DFT results

Compound, Space group, System, Functional, Density of states within about 0.4 eV of the Fermi energy [states/eV per atom], Degree of spin polarisation around E_F [%], net magnetic moment of the simulation cell (spin only) [μB], Maximum local spin moment [μB]
TiAg3, Pm-3m, "Hf substituting for Ti, 25% Hf", PW91, 1.125, 37.55, 6.7, 1.442